r²SCAN run on non-crystalline Si0.93Ti0.07ON0.67 (remark: a learned potential made the glass) finished: E_form = -2.066 eV atom⁻¹
r2SCAN+D3 run on non-crystalline Ge27Si17As13Te43 (at.%) (remark: a learned potential made the glass) finished: E_form = 0.065 eV atom⁻¹
r²SCAN run on amorphous Al52Si48 oxide (remark: a learned potential made the glass) finished: E_form = -2.995 eV atom⁻¹
r2SCAN+D3 run on non-crystalline Ge38Sb14Te32.2S15.8 (at.%) (remark: a learned potential made the glass) finished: E_form = -0.008 eV atom⁻¹
r2SCAN+D3 run on non-crystalline Ge32Si9Sb9Se32S18 (at.%) (remark: a learned potential made the glass) finished: E_form = -0.202 eV atom⁻¹
r²SCAN run on non-crystalline Al2O3–Ta2O5–SiO2 (51.8 mol% Al2O3, 23.7 mol% Ta2O5, 24.6 mol% SiO2) (remark: a learned potential made the glass) finished: E_form = -3.033 eV atom⁻¹
r2SCAN+D3 run on non-crystalline Ga13Si17Se70 (at.%) (remark: a learned potential made the glass) finished: E_form = -0.364 eV atom⁻¹
r²SCAN run on amorphous Al49Y42Si9 oxide (remark: a learned potential made the glass) finished: E_form = -3.403 eV atom⁻¹
r²SCAN run on non-crystalline SiO2–Y2O3 (73.4 mol% SiO2, 26.6 mol% Y2O3) (remark: a learned potential made the glass) finished: E_form = -3.282 eV atom⁻¹
r²SCAN run on non-crystalline SiO2–Ta2O5 (87 mol% SiO2, 13 mol% Ta2O5) (remark: a learned potential made the glass) finished: E_form = -2.916 eV atom⁻¹
r²SCAN run on non-crystalline SiO2–MgO–Al2O3 (74.3 mol% SiO2, 20.9 mol% MgO, 4.7 mol% Al2O3) (remark: a learned potential made the glass) finished: E_form = -2.922 eV atom⁻¹
r²SCAN run on amorphous Al37Mg30Ta21Si12 oxide (remark: a learned potential made the glass) finished: E_form = -3.010 eV atom⁻¹
r²SCAN run on amorphous Si47Al30Y23 oxynitride with 13% N (remark: a learned potential made the glass) finished: E_form = -2.918 eV atom⁻¹
r2SCAN+D3 run on non-crystalline Ga14As41Te45 (at.%) (remark: a learned potential made the glass) finished: E_form = -0.014 eV atom⁻¹
r²SCAN run on non-crystalline SiO2–Al2O3–La2O3 (85.1 mol% SiO2, 10.3 mol% Al2O3, 4.6 mol% La2O3) (remark: a learned potential made the glass) finished: E_form = -3.002 eV atom⁻¹
r²SCAN run on non-crystalline Si0.45Y0.39Ta0.16O1.26N0.42 (remark: a learned potential made the glass) finished: E_form = -2.757 eV atom⁻¹